Calculated properties

[DFT-r2SCAN] added Ag atom in a-Ti47N33O20, geometry-optimized from the largest cavities, site average (remark: not checked against measurements; a learned potential made the glass): solution energy with bulk silver as the reference state = 2.47 eV
[DFT-r2SCAN] TaSi2 (space group P6222), Zn on Si's site (remark: not checked against measurements): defect formation energy of dissolved Zn, chemical potentials fixed by bulk Zn and bulk Si = 0.62 eV
[RPBE on r2SCAN geometries] MoN (molybdenum mononitride) (space group Pnma), Ru atom occupying a N lattice site (remark: not checked against measurements; the perfect host can distort, which makes this less sure): Ru impurity formation energy, referenced to bulk Ru and N2 = 6.03 eV
[r2SCAN+rVV10 on r2SCAN geometries] added Mo atom in a-Si2N2O, net charge +2, Fermi energy at midgap, cell average over ground-state sites (remark: not checked against measurements; a learned potential made the glass; the guest binds to a flaw of the glass in some cells): solution energy with bulk molybdenum as the reference state = 4.12 eV, insertion energy relative to an isolated Mo atom = -1.86 eV
[HSE06 on r2SCAN geometries] an extra Rh atom in hydrogenated amorphous silicon carbide (SiC:H) with 42% H, charge 0, mean over cells' lowest sites (remark: not checked against measurements; the glass is a bond-switching model; charge or spin leaves the guest in some cells): insertion energy relative to an isolated Rh atom = -3.86 eV
[HSE06 on r2SCAN geometries] interstitial Mg in OH-containing a-SiO2 at one OH group per six Si, net charge +1, Fermi energy at midgap, cell average over ground-state sites (remark: not checked against measurements; the glass is a bond-switching model): insertion energy relative to an isolated Mg atom = -1.52 eV
[HSE06 on r2SCAN geometries] added Ru atom in a-Si:H (H content 10 at.%), charge 0 e, most stable site in each amorphous cell, cell-averaged (remark: not checked against measurements; a learned potential made the glass; the glass settled further in some cells): insertion energy relative to an isolated Ru atom = -6.30 eV
[RPBE on r2SCAN geometries] Re (rhenium) (space group P63/mmc), W at a substitutional site (remark: not checked against measurements): impurity formation energy of W with μ_W = E_bulk(W) = 0.51 eV